Calculated properties

Task: estimate the PET-OMat-S (machine-learned potential) result for Cs<sub>2</sub>FeSe<sub>2</sub> (Ibam, No. 72) (remark: without LO-TO splitting).
Answer: highest-frequency Γ mode without LO–TO splitting 214 cm⁻¹

Q: What does BLYP give for Ti<sub>3</sub>Ag (Pm-3m, No. 221) (remark: without LO-TO splitting)?
A: The highest-frequency Γ mode without LO–TO splitting is 209 cm⁻¹.

Q: What does DFT-PBEsol give for Mn<sub>6</sub>C<sub>2</sub>O (P4<sub>2</sub>/mnm, No. 136) (remark: without LO-TO splitting)?
A: The highest-frequency Γ mode without LO–TO splitting is 711 cm⁻¹.

Q: What does PET-MAD-S 1.6 (machine-learned potential) give for Sr4Au4AsPBi2 (P3m1) (remark: without LO-TO splitting)?
A: The highest-frequency Γ mode without LO–TO splitting is 168 cm⁻¹.

Task: estimate the PET-OMat-S (machine-learned potential) result for Fe<sub>5</sub>Al<sub>4</sub>Si (P4/mmm, No. 123) (remark: without LO-TO splitting).
Answer: highest-frequency Γ mode without LO–TO splitting 363 cm⁻¹

Task: estimate the PET-OMat-S (machine-learned potential) result for AuNi<sub>3</sub>Sn<sub>3</sub> (Cm, No. 8) (remark: without LO-TO splitting).
Answer: highest-frequency Γ mode without LO–TO splitting 226 cm⁻¹

Task: estimate the GAM result for MgHgSn2As4 (I-4) (remark: without LO-TO splitting).
Answer: highest-frequency Γ mode without LO–TO splitting 250 cm⁻¹

Q: What does PET-OMat-S (machine-learned potential) give for Y<sub>2</sub>Co<sub>2</sub>In (Immm, No. 71) (remark: without LO-TO splitting)?
A: The highest-frequency Γ mode without LO–TO splitting is 239 cm⁻¹.

Task: estimate the PET-OMat-S (machine-learned potential) result for MoRh<sub>2</sub>Al<sub>3</sub> (P4/mmm, No. 123) (remark: without LO-TO splitting).
Answer: highest-frequency Γ mode without LO–TO splitting 381 cm⁻¹

Task: estimate the HISS result for LiIrS<sub>2</sub> (P-3m1, No. 164) (remark: without LO-TO splitting).
Answer: highest-frequency Γ mode without LO–TO splitting 356 cm⁻¹

Q: What does DFT-PBEsol give for Rb<sub>2</sub>CuAuI<sub>6</sub> (I4/mmm, No. 139) (remark: without LO-TO splitting)?
A: The highest-frequency Γ mode without LO–TO splitting is 253 cm⁻¹.

Task: estimate the SevenNet-0 (machine-learned potential) result for LiLu2NbO6 (P21/c) (remark: without LO-TO splitting).
Answer: highest-frequency Γ mode without LO–TO splitting 693 cm⁻¹

Task: estimate the EAM (force field) result for TiPt<sub>4</sub>Cu (F-43m, No. 216) (remark: without LO-TO splitting).
Answer: highest-frequency Γ mode without LO–TO splitting 227 cm⁻¹

Task: estimate the rVV10 result for AlB<sub>5</sub>N<sub>4</sub>P<sub>2</sub> (P-6m2, No. 187) (remark: without LO-TO splitting).
Answer: highest-frequency Γ mode without LO–TO splitting 1194 cm⁻¹

Task: estimate the SevenNet-l3i5 (machine-learned potential) result for VNiGe (P-62m, No. 189) (remark: without LO-TO splitting).
Answer: highest-frequency Γ mode without LO–TO splitting 295 cm⁻¹

Task: estimate the HSE12s result for Sr<sub>6</sub>In<sub>2</sub>O (Fm-3m, No. 225) (remark: without LO-TO splitting).
Answer: highest-frequency Γ mode without LO–TO splitting 258 cm⁻¹